Calculations on polar orthorhombic (Pca21) Hf0.5Zr0.5O2 with Mg on 6.25% of the cation sites and compensating vacancies on 3.12% of the O sites ((111) film at +2% biaxial strain, one quasi-random Hf15Zr15Mg2O62 cell, uniform polarization reversal with the polar and spacer layers swapping roles) with DFT-PBEsol (remark: not checked against measurements) yield a switching barrier of 37.5 meV per formula unit, an energy of the reversed state relative to the start, with the dopants left in place of 29.2 meV per formula unit and a spontaneous polarization (half the charge switched along c) of 41.3 μC/cm².